With DFT (LDA), we obtain for SbRh3 (space group Pm-3m) (+2.4% biaxial strain parallel to (001)) a lowest optical phonon at the zone centre (negative if imaginary) of 103.3 cm⁻¹.
Calculations on TaRuN2 (space group Pmm2) with MACE-MPA-0 (machine-learned potential) (remark: doubtful: it relaxed to a cell whose proportions differ from the given one's by over 8%) yield a lowest optical phonon at the zone centre (negative if imaginary) of 26.69 cm⁻¹.
With HSEsol, we obtain for B2 CoAl (shear strain of +1.5% between the [001] and [110] directions) a lowest optical phonon at the zone centre (negative if imaginary) of 339.0 cm⁻¹.
Calculations on BaGa2Sb (space group P4mm) with DFT-PBEsol yield a lowest optical phonon at the zone centre (negative if imaginary) of 66.61 cm⁻¹.
Calculations on ZrPtGa (space group P63/mmc) (+0.75% uniaxial strain along [11-20]) with DFT-HSE06 yield a lowest optical phonon at the zone centre (negative if imaginary) of 50.46 cm⁻¹.
With DFT-HSE06, we obtain for CdWN2 (space group P6_3mc) (constrained to the ZnWN2 lattice) a lowest optical phonon at the zone centre (negative if imaginary) of -56.08 cm⁻¹.
With DFT-PBEsol, we obtain for CsBaF3 (space group R3c) a lowest optical phonon at the zone centre (negative if imaginary) of 52.00 cm⁻¹, a mean electronic relative permittivity of 2.292, a long-wavelength refractive index (mean over directions) of 1.514 and a birefringence (extraordinary less ordinary index) of -0.009.
Calculations on InGeSbI6 (space group P312) with SevenNet-0 (machine-learned potential) yield a lowest optical phonon at the zone centre (negative if imaginary) of 16.15 cm⁻¹.
Calculations on SrZn2GaSn (space group Imm2) with DFT-PBEsol yield a lowest optical phonon at the zone centre (negative if imaginary) of 56.29 cm⁻¹.
With rigid-ion Morse (force field), we obtain for 2H-CuAlO2 (space group P6_3/mmc) (+1.6% biaxial strain parallel to (10-10)) a lowest optical phonon at the zone centre (negative if imaginary) of -44.24 cm⁻¹.
Calculations on RuPt2Al4 (space group R-3m) (+2% [0001] uniaxial strain, lateral dimensions fixed) with PET-OMAD-S (machine-learned potential) yield a lowest optical phonon at the zone centre (negative if imaginary) of 94.16 cm⁻¹.
With DFT-PBEsol, we obtain for B4CO4 (space group I-4) (at 2.5 GPa) a lowest optical phonon at the zone centre (negative if imaginary) of 478.1 cm⁻¹, a mean lattice thermal conductivity at 300 K of 165.9 W/(m K), a lattice thermal conductivity across the c axis at 300 K of 166.9 W/(m K), a lattice thermal conductivity along the c axis at 300 K of 163.9 W/(m K) and a mean lattice thermal conductivity at 300 K with a single isotope of each element of 177.9 W/(m K).